Calculated properties

TiGeSi (space group C2/c, #15) by RPBE (remark: doubtful: it includes the strain energy of another functional's geometry) → formation energy -0.42 eV per atom
MgHf2N3I (space group P4/mmm, #123) by DFT (LDA) → density of states within about 0.2 eV of the Fermi level 0.224 states/eV per atom
ZrS2, 2D sheet by HSE06@PBE → calculated band gap 2.20 eV
TiPdSi2 (space group Pmn21, #31), (100) slab, 7.8 Å slab by DFT (PBEsol) → surface energy 1.37 J/m²